Computed values

| compound | case | theory | remark | energy of reaction with all species adsorbed separately [eV] |
|---|---|---|---|---|
| reaction Ru(CH2CHCH2)2(cod)* + O* → Ru(CH2CHCH2)(CH2CCH2)(cod)* + OH* on Ru(0001) | cod: 1,5-cyclooctadiene | optB88-vdW//rev-vdW-DF2 | this method puts whole depositions too far uphill; a bond is so stretched that an adsorbate may be little more than its pieces | -0.96 |